{"formula": "bare NiSi(010), in the setting Pnma, whose b is the shortest axis", "case": "removal of one surface atom as Ni(g), 1.13 nm² cell", "xc": "RPBE//r2SCAN+rVV10", "remark": "not checked against measurements; an upper bound", "energy cost of removal at the easiest site found, with any ligands abstracted from the surface [eV]": 5.20}
{"formula": "NH₂/NH-bearing a-Si₃N₄ + 6.9 HF(ads)/nm² in a rearranged geometry", "case": "removal of one surface atom as SiF4(g), 1.16 nm² surface cell", "xc": "HSE06//r2SCAN+rVV10", "remark": "not checked against measurements; a rebuilt layer, which a real surface needn't reach; an upper bound; one patch of a glass that a learned potential made", "energy cost of removal at the easiest site found, with any ligands abstracted from the surface [eV]": 4.12}
{"formula": "W(110) at zero adsorbate coverage", "case": "removal of one surface atom as W(g), 0.85 nm² surface cell", "xc": "r2SCAN+rVV10", "remark": "not checked against measurements; an upper bound", "energy cost of removal at the easiest site found, with any ligands abstracted from the surface [eV]": 10.45}
{"formula": "initially bare Ni(111), after adsorbing 19.2 Cl per nm²", "case": "removal of one surface atom as NiCl2(g), 0.62 nm² cell", "xc": "rev-vdW-DF2//r2SCAN+rVV10", "remark": "not checked against measurements; a lower structure may exist; a rebuilt layer, which a real surface needn't reach; an upper bound; its electronic state is in doubt", "energy cost of removal at the easiest site found, with any ligands abstracted from the surface [eV]": 1.95}
{"formula": "initially bare AlN(10-10), after adsorbing 4.3 F per nm²", "case": "removal of one surface atom as AlF3(g), 0.93 nm² cell", "xc": "rev-vdW-DF2//r2SCAN+rVV10", "remark": "not checked against measurements; a rebuilt layer, which a real surface needn't reach; an upper bound", "energy cost of removal at the easiest site found, with any ligands abstracted from the surface [eV]": 6.78}
{"formula": "hydroxylated monoclinic HfO2(001), with 7.6 bridging OH per nm², after adsorbing 0.9 HCl per nm²", "case": "removal of one surface atom as H2O(g), 1.05 nm² cell", "xc": "r2SCAN+rVV10", "remark": "not checked against measurements; an upper bound", "energy cost of removal at the easiest site found, with any ligands abstracted from the surface [eV]": 1.76}
{"formula": "Si(111), with one H on each top Si atom, after replacing 2.6 H per nm² by I", "case": "removal of one surface atom as SiI(g), 1.15 nm² cell", "xc": "r2SCAN+rVV10", "remark": "not checked against measurements; an upper bound", "energy cost of removal at the easiest site found, with any ligands abstracted from the surface [eV]": 6.48}
{"formula": "fluorinated bixbyite In₂O₃(111), with 3.4 bridging F per nm², after replacing 1.7 O per nm² by 2 F each", "case": "removal of one surface atom as InF3(g), 1.78 nm² surface cell", "xc": "RPBE//r2SCAN+rVV10", "remark": "not checked against measurements; an upper bound", "energy cost of removal at the easiest site found, with any ligands abstracted from the surface [eV]": 3.04}
{"formula": "clean Pt(110) surface after uptake of 9.2 Cl atoms/nm²", "case": "removal of one surface atom as PtCl4(g), 0.87 nm² surface cell", "xc": "rev-vdW-DF2//r2SCAN+rVV10", "remark": "not checked against measurements; an upper bound", "energy cost of removal at the easiest site found, with any ligands abstracted from the surface [eV]": 4.27}
{"formula": "clean Ir(111) surface after uptake of 7.9 N atoms/nm²", "case": "removal of one surface atom as Ir(g), 0.76 nm² surface cell", "xc": "r2SCAN+rVV10", "remark": "not checked against measurements; an upper bound", "energy cost of removal at the easiest site found, with any ligands abstracted from the surface [eV]": 8.52}
{"formula": "rearranged configuration of a-InGaZnO₄ with surface OH after HF adsorption at 6.9 molecules/nm²", "case": "removal of one surface atom as GaF3(g), 1.16 nm² surface cell", "xc": "rev-vdW-DF2//r2SCAN+rVV10", "remark": "not checked against measurements; a rebuilt layer, which a real surface needn't reach; an upper bound; one patch of a glass that a learned potential made", "energy cost of removal at the easiest site found, with any ligands abstracted from the surface [eV]": 3.44}
{"formula": "fluorinated rutile SnO2(110), with 4.7 terminal F and 4.7 bridging F per nm², after replacing 4.7 O per nm² by 2 F each", "case": "removal of one surface atom as SnF4(g), 1.29 nm² cell", "xc": "RPBE//r2SCAN+rVV10", "remark": "not checked against measurements; a rebuilt layer, which a real surface needn't reach; an upper bound; sensitive to the slab's thickness", "energy cost of removal at the easiest site found, with any ligands abstracted from the surface [eV]": -0.21}